Calculated properties

- CdHgSTe [R3m], +2.25% shear strain between [1-100] and [0001]: PET-OMat-S (machine-learned potential) energy relative to the unstrained structure 0.433 meV/atom, σ_shear 0.216 GPa
- SSe5Sn2Ti [No. 156]: PET-OMat-S+D3(BJ) (machine-learned potential) atomic volume 23.7 Å³ per atom
- Co2Ge3Ni2Si [No. 6], +1.6% biaxial strain in the (001) plane, other dimensions held: r2SCAN meta-GGA density of electronic states g(E) within roughly 0.2 eV on either side of the Fermi level 0.343 states/eV per atom
- InN3SiZn [No. 9], +2.4% biaxial strain in the (001) plane: GW (G0W0 from PBE) calculated E_gap 2.42 eV